CuAl2AsSe2 (space group I-4m2, #119)
functional: r²SCAN
lattice thermal conductivity κa at 300 K from r2SCAN BTE calculations: 9.98 W/(m K)
lattice thermal conductivity along the b axis at 300 K (BTE, r2SCAN): 9.98 W/(m K)
lattice thermal conductivity along [001] at 300 K obtained by solving the BTE with r2SCAN force constants: 4.75 W/(m K)
κ-weighted median phonon MFP (r2SCAN, BTE, 300 K): 90.6 nm
mean κ_lat at 300 K with no phonon–isotope scattering (r2SCAN phonon BTE): 8.35 W/(m K)
four-phonon scattering rate of heat-carrying phonons normalized to their total rate at 300 K (Boltzmann equation, r2SCAN functional): 16.4 %